DFT results

amorphous ternary oxide containing indium and gallium in a mole ratio of 1 to 2, Ga atom (with a share of the trapped electrons; neighbours O at 1.84, 1.84 and 1.99 Å; nearest metal In at 2.54 Å; 4.52 Å from the defect) at interstitial H (charge -1; as a hydroxyl; nearest metals Ga at 2.5 Å, In at 2.7 Å, Ga at 3.1 Å, In at 3.2 Å and Ga at 3.2 Å); r2SCAN ΔSCF (remark: not checked against measurements; a learned potential made the glass; the structure isn't a minimum in HSE06; metals trap two of the electrons, and in HSE06 such forms are almost never as stable as charge +1; includes a lasting rearrangement of the glass; without the cell's charged background, about 0.2 eV higher per unit of positive charge); core-level Ga 2p binding-energy shift (relative to its element's mean in the defect-free film) -0.50 eV
amorphous Ga-Zn oxide (Ga:Zn = 2:1), Ga atom (neighbours O at 1.91, 1.92, 2.11 and 2.17 Å; H at 1.54 Å; nearest metal Ga at 2.83 Å; 1.54 Å from the defect) at an O vacancy with one H 2.6 Å away (charge -1; as H on metal; the missing O was bonded to 3 Ga; the metals nearest to the vacant site are Ga at 1.4 Å, Ga at 1.6 Å, Ga at 2.2 Å, Ga at 3.4 Å and Zn at 3.4 Å); r2SCAN ΔSCF (remark: not checked against measurements; a learned potential made the glass; metals trap two of the electrons; without the cell's charged background, about 0.2 eV higher per unit of positive charge); core-level Ga 2p binding-energy shift (relative to its element's mean in the defect-free film) 0.01 eV
amorphous ternary oxide containing gallium and zinc in a mole ratio of 1 to 2, Ga atom (neighbours O at 1.83, 1.83, 1.84 and 1.92 Å; nearest metal Zn at 3.05 Å), sample 3, generated by quenching, no defect introduced; HSE06 ΔSCF on r2SCAN geometries (remark: not checked against measurements; a learned potential made the glass); core-level Ga 2p binding-energy shift (relative to its element's mean in the defect-free film) -0.35 eV
amorphous In-Ga oxide (In:Ga = 2:1), Ga atom (neighbours O at 1.84, 1.88, 1.98 and 2.04 Å; H at 1.77 Å; nearest metal In at 3.30 Å; 1.77 Å from the defect) at an O vacancy holding one H (charge +1; as H on metal; the missing O was bonded to 1 In and 2 Ga; nearest metals Ga at 1.8 Å, Ga at 2.0 Å, In at 2.6 Å, In at 3.3 Å and In at 3.3 Å); LAK ΔSCF on r2SCAN geometries (remark: not checked against measurements; a learned potential made the glass; without the cell's charged background, about 0.2 eV higher per unit of positive charge); core-level Ga 2p binding-energy shift (relative to its element's mean in the defect-free film) 0.34 eV
amorphous In-Ga-Zn oxide (In:Ga:Zn = 1:4:1), Ga atom (neighbours O at 1.81, 1.85, 1.86 and 1.89 Å; nearest metal In at 2.94 Å; 2.14 Å from the defect) at an O vacancy (charge +2; the missing O was bonded to 2 Ga and 1 Zn; nearest metals Ga at 2.1 Å, Ga at 2.4 Å, Ga at 2.8 Å, Ga at 3.0 Å and Zn at 3.2 Å); HSE06 ΔSCF on r2SCAN geometries (remark: not checked against measurements; a learned potential made the glass; without the cell's charged background, about 0.2 eV higher per unit of positive charge); core-level Ga 2p binding-energy shift (relative to its element's mean in the defect-free film) 0.36 eV
amorphous 2:3:1 indium-gallium-zinc oxide, Ga atom (neighbours O at 1.82, 1.82, 1.84 and 1.93 Å; nearest metal Ga at 3.27 Å; 2.44 Å from the defect) at interstitial H (charge +1; as a hydroxyl; nearest metals Ga at 2.4 Å, Ga at 2.7 Å, Ga at 2.7 Å, Ga at 3.4 Å and In at 3.5 Å); r2SCAN ΔSCF (remark: not checked against measurements; a learned potential made the glass; without the cell's charged background, about 0.2 eV higher per unit of positive charge); core-level Ga 2p binding-energy shift (relative to its element's mean in the defect-free film) 0.22 eV
amorphous 3:2:1 indium-gallium-zinc oxide, Ga atom (neighbours O at 1.84, 1.85 and 1.93 Å; H at 1.57 Å; nearest metal In at 2.98 Å; 1.57 Å from the defect) at an O vacancy holding one H (charge +1; as H on metal; the missing O was bonded to 1 In and 2 Ga; nearest metals Ga at 1.7 Å, Ga at 2.1 Å, In at 2.5 Å, Ga at 3.0 Å and Zn at 3.6 Å); LAK ΔSCF on r2SCAN geometries (remark: not checked against measurements; a learned potential made the glass; without the cell's charged background, about 0.2 eV higher per unit of positive charge); core-level Ga 2p binding-energy shift (relative to its element's mean in the defect-free film) -0.30 eV
amorphous ternary oxide containing gallium and zinc in a mole ratio of 5 to 1, Ga atom (with a share of the trapped electrons; neighbours O at 1.88, 1.95, 2.03 and 2.09 Å; nearest metal Ga at 2.41 Å; 2.56 Å from the defect) at interstitial H (charge -1; as a hydroxyl; nearest metals Ga at 2.4 Å, Ga at 2.6 Å, Ga at 2.7 Å, Zn at 3.0 Å and Ga at 3.2 Å); LAK ΔSCF on r2SCAN geometries (remark: not checked against measurements; a learned potential made the glass; metals trap two of the electrons; without the cell's charged background, about 0.2 eV higher per unit of positive charge); core-level Ga 2p binding-energy shift (relative to its element's mean in the defect-free film) -0.60 eV